DFT results

Calculations on the Mössbauer signal from 121Sb nuclei in Sn2NaSbBr8 [P2/m] with r2SCAN+rVV10 yield an isomer shift against InSb (Sb) of -9.47 mm/s, a quadrupole coupling (Sb) of -1.21 mm/s, a field gradient Vzz (Sb) of 2.76 ×10²¹ V/m² and a field gradient's asymmetry (Sb) of 0.59.

Calculations on the 121Sb Mössbauer spectrum of Ca5Ni2Sb [I4/mcm] with r²SCAN yield an isomer shift against InSb (Sb) of 1.23 mm/s, a quadrupole coupling (Sb) of -2.04 mm/s, a field gradient Vzz (Sb) of 4.66 ×10²¹ V/m² and a field gradient's asymmetry (Sb) of 0.00.

With r2SCAN+rVV10, we obtain for the Mössbauer signal from 121Sb nuclei in AuNa5Sb2 [R-3m] an isomer shift against InSb (Sb) of 1.10 mm/s, a quadrupole coupling (Sb) of -5.49 mm/s, a field gradient Vzz (Sb) of 12.5 ×10²¹ V/m² and a field gradient's asymmetry (Sb) of 0.00.

Calculations on the Mössbauer signal from 121Sb nuclei in La3Sb [Pm-3m] with r2SCAN+rVV10 yield an isomer shift against InSb (Sb) of 1.68 mm/s and a quadrupole coupling (Sb) of 0.00 mm/s.

With r²SCAN, we obtain for the 121Sb Mössbauer spectrum of Hf6RhSb2 [P-62m] an isomer shift against InSb (Sb) of 2.35 mm/s, a quadrupole coupling (Sb) of 1.00 mm/s, a field gradient Vzz (Sb) of -2.27 ×10²¹ V/m² and a field gradient's asymmetry (Sb) of 0.00.

Calculations on the 121Sb Mössbauer spectrum of Hf3Zr3AlSb2 [P-62m] with r²SCAN yield an isomer shift against InSb (Sb) of 2.34 mm/s, a quadrupole coupling (Sb) of -1.95 mm/s, a field gradient Vzz (Sb) of 4.45 ×10²¹ V/m² and a field gradient's asymmetry (Sb) of 0.00.

With r²SCAN, we obtain for the Mössbauer signal from 121Sb nuclei in Sc4C2Sb [Cmcm] an isomer shift against InSb (Sb) of 1.21 mm/s.

With r²SCAN, we obtain for the Mössbauer signal from 121Sb nuclei in Sn3Ni4La2Sb [P-4m2] an isomer shift against InSb (Sb) of 1.19 mm/s, a quadrupole coupling (Sb) of 7.67 mm/s, a field gradient Vzz (Sb) of -17.5 ×10²¹ V/m² and a field gradient's asymmetry (Sb) of 0.00.